Calculated properties

Cd1 Mg2 S5 Zn2 (space group Cm) was studied in MGGAC, where its hole conductivity effective mass (directional harmonic mean) equals 0.742 m₀.
Ag6 F8 Sr1 (space group R-3) was studied in r²SCAN (remark: doubtful: it relaxed to a cell whose proportions differ from the given one's by over 8%), where its hole conductivity effective mass (directional harmonic mean) equals 6.521 m₀, its G_VRH equals 6.60 GPa, its VRH-averaged elastic modulus E equals 19.12 GPa, its elastic stiffness constant C11 equals 71.55 GPa and its elastic stiffness constant C12 equals 57.87 GPa.
Al3 Ba1 Ga1 O8 Sr1 (space group P3) was studied in GGA-PBEsol, where its hole conductivity effective mass (directional harmonic mean) equals 2.177 m₀, its G_VRH equals 46.88 GPa, its VRH-averaged elastic modulus E equals 121.9 GPa, its largest normal-mode wavenumber at the simulation cell's Brillouin-zone center equals 908.6 cm^-1, its Poisson's ratio νH in the Hill approximation equals 0.300 and its longitudinal wave speed cL in a polycrystal equals 6.139 km s⁻¹.
Be1 S2 Zn1 (space group P3m1) was studied in WC, where its hole conductivity effective mass (directional harmonic mean) equals 0.544 m₀.